Crystal; Case; Functional; Remark; Result
gaseous NbO2(OH); name: hydroxodioxoniobium; ωB97X-D3(BJ); -; "Hirshfeld atomic charge of Nb 1.10 e; Hirshfeld charge q per single-atom O ligand on the central Nb -0.44 e; OH group charge (Hirshfeld) -0.22 e"
gaseous NbOF3⁻; doublet, anion of: trifluorooxoniobium; ωB97X-D3(BJ); -; "Hirshfeld atomic charge of Nb 0.68 e; Hirshfeld atomic charge of O -0.55 e; Hirshfeld q_min(F) -0.39 e; most positive stockholder (Hirshfeld) charge of any F atom -0.37 e; Hirshfeld spin density on Nb 0.86; Hirshfeld spin density on O 0.03"
gaseous Nb(NtBu)H2⁺; triplet, rearranged, cation of: (tert-butylimido)dihydridoniobium; ωB97X-D3(BJ); a ground state's spin is unsure; "Hirshfeld atomic charge of Nb 0.87 e; Hirshfeld spin density on Nb 1.88"